First-principles data

Formula	Space group	Method	Remark	Density of electronic states g(E) within roughly 0.2 eV on either side of the Fermi level [states/eV per atom]
ZnTeCl	P21/m	r²SCAN+D3(BJ)	doubtful	0.138